Calculated properties

BiSc$_{2}$MoO$_{8}$ (Cmmm) was studied in r²SCAN (remark: has imaginary modes; may be too low, without LO-TO splitting), where its frequency of the highest phonon mode equals 799 cm⁻¹. K$_{2}$CoO$_{2}$ (P2$_{1}$/c) was studied in r²SCAN+U, where its frequency of the highest phonon mode equals 745 cm⁻¹, its highest zone-center longitudinal optical phonon frequency equals 745 cm⁻¹, its phonon band center equals 229 cm⁻¹, its Debye temperature Θ$_{D}$ based on the mean phonon frequency ⟨ω⟩ equals 440 K, its largest phonon band gap equals 95 cm⁻¹ and its phonon zero-point energy E$_{ZP}$ equals 42.6 meV/atom. Within r²SCAN, Ba2Zr3O8 (C2/m) is found to have a frequency of the highest phonon mode of 662 cm⁻¹, a phonon band center of 314 cm⁻¹, a Debye temperature Θ$_{D}$ based on the mean phonon frequency ⟨ω⟩ of 603 K, a largest phonon band gap of 0 cm⁻¹, a phonon zero-point energy E$_{ZP}$ of 58.5 meV/atom and a specific heat capacity at constant volume c$_{V}$ (T = 298 K) of 0.385 J/(g K). monoclinic silicon monoarsenide (C2/m) was studied in r²SCAN+rVV10, where its frequency of the highest phonon mode equals 520 cm⁻¹, its phonon band center equals 255 cm⁻¹, its Debye temperature Θ$_{D}$ based on the mean phonon frequency ⟨ω⟩ equals 490 K, its largest phonon band gap equals 51 cm⁻¹, its phonon zero-point energy E$_{ZP}$ equals 47.5 meV/atom and its specific heat capacity at constant volume c$_{V}$ (T = 298 K) equals 0.417 J/(g K). CaFeF$_{5}$ (P2$_{1}$/c) was studied in r²SCAN+U, where its frequency of the highest phonon mode equals 656 cm⁻¹, its highest zone-center longitudinal optical phonon frequency equals 656 cm⁻¹, its phonon band center equals 270 cm⁻¹, its Debye temperature Θ$_{D}$ based on the mean phonon frequency ⟨ω⟩ equals 519 K, its largest phonon band gap equals 0 cm⁻¹ and its phonon zero-point energy E$_{ZP}$ equals 50.3 meV/atom. Zn2Sn2Sb3P (C2) was studied in r²SCAN+rVV10, where its frequency of the highest phonon mode equals 328 cm⁻¹, its highest zone-center longitudinal optical phonon frequency equals 328 cm⁻¹, its phonon band center equals 150 cm⁻¹, its Debye temperature Θ$_{D}$ based on the mean phonon frequency ⟨ω⟩ equals 287 K, its largest phonon band gap equals 98 cm⁻¹ and its phonon zero-point energy E$_{ZP}$ equals 27.8 meV/atom. MnCoSb (Fm$\bar{3}$m) was studied in r²SCAN, where its frequency of the highest phonon mode equals 287 cm⁻¹, its phonon band center equals 177 cm⁻¹, its Debye temperature Θ$_{D}$ based on the mean phonon frequency ⟨ω⟩ equals 340 K, its largest phonon band gap equals 10 cm⁻¹, its phonon zero-point energy E$_{ZP}$ equals 33.0 meV/atom and its specific heat capacity at constant volume c$_{V}$ (T = 298 K) equals 0.297 J/(g K). Sr3WO6 (P21/c) was studied in r²SCAN, where its frequency of the highest phonon mode equals 800 cm⁻¹, its phonon band center equals 301 cm⁻¹, its Debye temperature Θ$_{D}$ based on the mean phonon frequency ⟨ω⟩ equals 576 K, its largest phonon band gap equals 89 cm⁻¹, its phonon zero-point energy E$_{ZP}$ equals 55.9 meV/atom and its specific heat capacity at constant volume c$_{V}$ (T = 298 K) equals 0.374 J/(g K). Within r²SCAN+U, CaFeSn(PO$_{4}$)$_{3}$ (R3c) is found to have a frequency of the highest phonon mode of 1256 cm⁻¹, a highest zone-center longitudinal optical phonon frequency of 1256 cm⁻¹, a phonon band center of 483 cm⁻¹, a Debye temperature Θ$_{D}$ based on the mean phonon frequency ⟨ω⟩ of 926 K, a largest phonon band gap of 271 cm⁻¹ and a phonon zero-point energy E$_{ZP}$ of 89.8 meV/atom. HgBeSe2 (Pna21) was studied in r²SCAN, where its frequency of the highest phonon mode equals 511 cm⁻¹, its highest zone-center longitudinal optical phonon frequency equals 511 cm⁻¹, its phonon band center equals 203 cm⁻¹, its Debye temperature Θ$_{D}$ based on the mean phonon frequency ⟨ω⟩ equals 390 K, its largest phonon band gap equals 211 cm⁻¹ and its phonon zero-point energy E$_{ZP}$ equals 37.8 meV/atom. Within r²SCAN, BaBiMgF$_{7}$ (P2$_{1}$/c) is found to have a frequency of the highest phonon mode of 544 cm⁻¹, a highest zone-center longitudinal optical phonon frequency of 544 cm⁻¹, a phonon band center of 234 cm⁻¹, a Debye temperature Θ$_{D}$ based on the mean phonon frequency ⟨ω⟩ of 448 K, a largest phonon band gap of 0 cm⁻¹ and a phonon zero-point energy E$_{ZP}$ of 43.5 meV/atom. Cu$_{2}$ZnSnSe$_{3}$S (P1) was studied in r²SCAN (remark: may be too low, without LO-TO splitting), where its frequency of the highest phonon mode equals 316 cm⁻¹. (NH4)2SrFe(CN)6·2H2O (C2/c) was studied in r²SCAN+rVV10, where its frequency of the highest phonon mode equals 3746 cm⁻¹, its phonon band center equals 1008 cm⁻¹, its Debye temperature Θ$_{D}$ based on the mean phonon frequency ⟨ω⟩ equals 1933 K, its largest phonon band gap equals 1039 cm⁻¹, its phonon zero-point energy E$_{ZP}$ equals 187.4 meV/atom and its specific heat capacity at constant volume c$_{V}$ (T = 298 K) equals 1.10 J/(g K). Within r²SCAN, KCuHfSe$_{2}$S (Cmcm) is found to have a frequency of the highest phonon mode of 319 cm⁻¹, a phonon band center of 147 cm⁻¹, a Debye temperature Θ$_{D}$ based on the mean phonon frequency ⟨ω⟩ of 283 K, a largest phonon band gap of 0 cm⁻¹, a phonon zero-point energy E$_{ZP}$ of 27.4 meV/atom and a specific heat capacity at constant volume c$_{V}$ (T = 298 K) of 0.302 J/(g K). Within r²SCAN+rVV10, Mg$_{3}$Ga$_{2}$Se$_{6}$ (R3) is found to have a frequency of the highest phonon mode of 360 cm⁻¹, a highest zone-center longitudinal optical phonon frequency of 356 cm⁻¹, a phonon band center of 178 cm⁻¹, a Debye temperature Θ$_{D}$ based on the mean phonon frequency ⟨ω⟩ of 342 K, a largest phonon band gap of 28 cm⁻¹ and a phonon zero-point energy E$_{ZP}$ of 33.1 meV/atom. Within r²SCAN, Na2MgCl4 (Pbam) is found to have a frequency of the highest phonon mode of 358 cm⁻¹, a highest zone-center longitudinal optical phonon frequency of 358 cm⁻¹, a phonon band center of 164 cm⁻¹, a Debye temperature Θ$_{D}$ based on the mean phonon frequency ⟨ω⟩ of 315 K, a largest phonon band gap of 0 cm⁻¹ and a phonon zero-point energy E$_{ZP}$ of 30.5 meV/atom.